Computed values

When TlAuSe in P4/nmm is calculated with r2SCAN+rVV10, the enthalpy of formation is -0.1 eV atom⁻¹.

When TlSbSe2 in P63mc is calculated with r2SCAN+rVV10, the enthalpy of formation is -0.4 eV atom⁻¹.

When CsKSe3 in Cmc21 is calculated with r2SCAN+rVV10, the enthalpy of formation is -1.0 eV atom⁻¹.

We ran r2SCAN on Ti4MoC5 in R-3m and found that its enthalpy of formation is -0.8 eV atom⁻¹.

We ran r2SCAN on NaCaVO4 in P21 (no spin) and found that its enthalpy of formation is -2.8 eV atom⁻¹.

We ran r2SCAN+rVV10 on SrMg5SbAs3 in P3m1 and found that its enthalpy of formation is -0.9 eV atom⁻¹.

When Yb2ReOs3 in P63/mmc is calculated with r2SCAN, the enthalpy of formation is -0.2 eV atom⁻¹.

We ran r2SCAN on Nb2Sn in I4/mmm and found that its enthalpy of formation is -0.2 eV atom⁻¹.

We ran r2SCAN on Cs2LiVO4 in Pmn21 and found that its enthalpy of formation is -2.4 eV atom⁻¹.

We ran PBE on CaPt3Al2 in P6/mmm and found that its enthalpy of formation is -1.0 eV atom⁻¹.

When NaTa(BO3)2 in R-3 is calculated with HSE06, the enthalpy of formation is -2.6 eV atom⁻¹.

When CaSnN2 in Pna21 is calculated with r2SCAN, the enthalpy of formation is -0.6 eV atom⁻¹.

We ran r2SCAN+rVV10 on NaYTe2 in R-3m and found that its enthalpy of formation is -1.6 eV atom⁻¹.

When hexagonal zinc telluride in P63mc is calculated with r2SCAN+rVV10, the enthalpy of formation is -0.5 eV atom⁻¹. Measurements on ZnTe (F-43m) find a formation enthalpy of -119.3 kJ/mol (298 K).

When GeMo2Te5 in P3m1 is calculated with rev-vdW-DF2, the enthalpy of formation is -0.1 eV atom⁻¹.

We ran r2SCAN+rVV10 on SrCaIBr3 in P21 and found that its enthalpy of formation is -2.2 eV atom⁻¹.

When La3Ga in Pm-3m is calculated with r2SCAN, the enthalpy of formation is -0.3 eV atom⁻¹.

When NbSCl in P-3m1 is calculated with r2SCAN+D4, the enthalpy of formation is -1.4 eV atom⁻¹.

We ran r2SCAN on Mg3Pd2AuH3 in P-3m1 and found that its enthalpy of formation is -0.4 eV atom⁻¹.

When germanium telluride in R-3m is calculated with r2SCAN+rVV10, the enthalpy of formation is 0.0 eV atom⁻¹. When GeTe (R3m) is measured, the formation enthalpy is -33.4 kJ/mol (298 K).

We ran r2SCAN on LiCaHg in Pnma and found that its enthalpy of formation is -0.4 eV atom⁻¹.

We ran r2SCAN+D4 on NBrO3 in Cm and found that its enthalpy of formation is -0.1 eV atom⁻¹.

We ran r2SCAN on BaPb2P2 in P-3m1 and found that its enthalpy of formation is -0.6 eV atom⁻¹.

When HgTaS2 in Pbcm is calculated with rev-vdW-DF2, the enthalpy of formation is -0.9 eV atom⁻¹.